Calculations on a C atom (bonded to O and 2 C, and to O of the surface) of intact adsorbed hexafluoroacetylacetone (enol) on HfO2(-111) (monoclinic, hydroxylated, 2.3 terminal OH + 2.3 bridging OH + 2.3 H2O per nm²) (coverage 0.76 per nm²) with r2SCAN+rVV10 (remark: at best metastable, as a reacted form is lower; a bond of the surface opens) yield a d_C-O of 1.41 Å, a length of the shortest carbon–carbon bond of 1.51 Å, a C-C bond length (max) of 1.55 Å, a C(adsorbate)-O(surface) bond distance of 1.39 Å and a perpendicular height above the outermost heavy atom of the adsorbate-free substrate of 0.4 Å. Calculations on a C atom (in CO; bonded to O, and to Ir of the surface; one of 2 alike) of reacted dicobalt hexacarbonyl tert-butylacetylene (split into C10H9Co2O4 (on Ir), 2 × CO (on Ir) and H (on Ir)) on clean (111) surface of iridium (coverage 0.63 per nm²) with r2SCAN+rVV10 (remark: other products may be lower) yield a d_C-O of 1.15 Å, a C(adsorbate)-Ir(surface) bond distance of 1.84 Å and a perpendicular height above the outermost heavy atom of the adsorbate-free substrate of 2.0 Å. Calculations on a carbon atom occupying an oxygen lattice site paired with a scandium atom occupying a hafnium lattice site in ZrHfO4 (Pc) (polar orthorhombic phase, Hf and Zr in alternate (001) planes, charge -1, at a 3-fold site of O, C1 symmetry) with r²SCAN yield a carbon–oxygen bond distance in the defect center of 1.523 Å and a net integrated spin magnetization of 0 μB. Calculations on a C atom (in C4O4W; bonded to O and W) of the adsorbed product of the step W(CO)5* → W(CO)4* + CO* (earlier: W(CO)6 dissociates at its bond to CO) on clean (110) surface of tantalum (coverage 0.81 per nm²) with r2SCAN+rVV10 (remark: the product may have lower forms) yield a d_C-O of 1.15 Å, a d_C-W of 2.01 Å and a perpendicular height above the outermost heavy atom of the adsorbate-free substrate of 3.7 Å. Calculations on a C atom (in CO; bonded to O, and to Al of the surface) of reacted CO2 (split into O (on Al) and CO (on Al)) on clean (111) surface of aluminum (coverage 0.91 per nm²) with r2SCAN+rVV10 (remark: other products may be lower) yield a d_C-O of 1.14 Å, a C(adsorbate)-Al(surface) bond distance of 2.04 Å and a perpendicular height above the outermost heavy atom of the adsorbate-free substrate of 2.2 Å.